First-principles data

LDA gives Rb2ZnNiCl6 [P-3, no. 147] (remark: doubtful) a theoretical maximum gap around the Fermi energy of 2.153 eV.
PBEsol predicts that a neutral O vacancy (4-fold site) in HfO2 [Pca2_1, no. 29] (periodic cell with 24 atoms) has a theoretical maximum gap around the Fermi energy of 2.307 eV and a theoretical occupied-unoccupied gap of 1.346 eV. In the lab, undoped HfO2 (amorphous) shows a band gap of 5.7 eV (electron energy loss spectroscopy).